Computed values

We ran LDA on U2Co3Si [P63/mmc, hexagonal] ((0001) plane strained biaxially by +3.6%, remaining dimensions unchanged) and found that its calculated bandgap is 0.00 eV.

We ran HSE06 on NbW7 [P4/mmm, tetragonal] (+3.6% [110] uniaxial strain) and found that its calculated bandgap is 0.00 eV.

When BaMnAs [P4/nmm, tetragonal] is calculated with PBEsol, the calculated bandgap is 0.00 eV.

We ran PBEsol on MoAs2 [C2/m, monoclinic] ((001) plane strained biaxially by +3.6%, remaining dimensions unchanged) and found that its calculated bandgap is 0.00 eV. Measurements on unstrained MoAs2 (C2/m) find a band gap of 0 eV (a metal, no gap).

We ran HSE06 on Zr3TiAs4 [P3m1] (at 7.5 GPa) and found that its calculated bandgap is 0.00 eV.

We ran HSEsol on Mn8Ge [I4/mmm] and found that its calculated bandgap is 0.00 eV.

When Ni3AgSn2Sb [Cm] (-3% biaxial strain in the (100) plane) is calculated with HISS, the calculated bandgap is 0.00 eV.

We ran r2SCAN on In3Al2N2As3 [R3m, rhombohedral] ((0001) biaxial strain, ε = +1.2%) and found that its calculated bandgap is 0.00 eV.

We ran GW (G0W0@PBEsol) on Ba2GaNbO6 [P4/mmm, tetragonal] (-2.4% [100] uniaxial strain) and found that its calculated bandgap is 2.37 eV.

We ran PBEsol on ordered Hf0.5Ti0.5GeO4 [I-4, tetragonal] ((001) biaxial strain, ε = +0.8%) and found that its calculated bandgap is 2.59 eV.

When RbAlSbH [P63mc, hexagonal] is calculated with HLE17, the calculated bandgap is 2.04 eV.

We ran LDA on Ti4NbMo5 [P4/mmm, tetragonal] and found that its calculated bandgap is 0.00 eV.